Calculated properties

Formula, Case, Theory, Remark, Result
"N–O bond cleavage in adsorbed NO on Rh(211), leaving N* and O*", -, harmonic transition-state theory on r2SCAN+rVV10//rev-vdW-DF2, the same calculation in rev-vdW-DF2 missed its lab check on barriers; the slab's lower magnetic state isn't used, "200 °C forward rate constant, log10(k/s⁻¹) 7.6; 300 °C forward rate constant, log10(k/s⁻¹) 8.3; 400 °C forward rate constant, log10(k/s⁻¹) 8.9; 300 °C reverse rate constant per site at unit coverages, log10(k/s⁻¹) -1.7"
a-HfO2 with an OH site density of 6.7 sites/nm², "reaction O-H* + SiMe3(NMe2) → O-SiMe3* + HNMe2 (SiMe3(NMe2) = (dimethylamino)trimethylsilane), 1.19 nm² surface unit cell, gas-phase pressure of 10 Pa", transition-state theory on r2SCAN+rVV10, this method missed its lab check on sticking probabilities; one patch of a glass that a learned potential made, "Arrhenius activation energy for reaction from the adsorbed state (250 °C) 0.78 eV; log10 of the prefactor of the reaction from the adsorbed state in s⁻¹ at 250 °C 11.8; lg(k/s⁻¹) for the reaction starting from the adsorbed state, 250 °C 4.4; base-10 logarithm of the reverse rate coefficient in s⁻¹ at 250 °C 2.8; log10 of the reactive uptake coefficient at 250 °C -5.0"
amorphous 2:1:3 indium-gallium-zinc oxide, "In atom (neighbours O at 2.02, 2.14, 2.15, 2.20 and 2.20 Å; nearest metal Zn at 2.85 Å; 2.49 Å from the defect) at an O vacancy (charge +1; the missing O was bonded to 1 In, 1 Ga and 2 Zn; nearest metals Ga at 1.8 Å, Zn at 2.2 Å, Zn at 2.3 Å, In at 2.5 Å and Zn at 3.5 Å)", LAK on r2SCAN geometries, not checked against measurements; a learned potential made the glass; the isotropic part lacks core polarization; this form is never the stable one in HSE06, isotropic hyperfine interaction with the indium-115 nucleus 32.2 MHz; ¹¹⁵In HFCC (smallest-magnitude principal component) 27.8 MHz; ¹¹⁵In hyperfine coupling tensor principal component (intermediate in magnitude) 28.0 MHz; largest-magnitude principal value of the ¹¹⁵In hyperfine tensor 40.8 MHz
"α-quartz SiO2(0001) with 9.7 geminal silanols per nm², then modified (OH replaced by Cl: 0.7 per nm²)", "recoil ejection of Cl from the surface, kick along the outward normal to the Cl atom, which has 1 Cl-Si bond to the surface and is outermost, 1.44 nm² cell at 0 K", HSE06 on r2SCAN geometries, not checked against measurements, ΔE for removal of neutral Cl to infinity (all atoms frozen) 5.04 eV